First-principles data

Calculations on NH3 adsorbed on TiN(111) terminated by a complete F layer on the sites of the next N layer (intact molecule, surface coverage 1.08 nm^-2) with r2SCAN+rVV10 (remark: an idealized termination) yield a minimum non-bonding separation of adsorbate N from surface Ti of 3.50 Å and a largest Δd(N-H) on adsorption of 0.001 Å.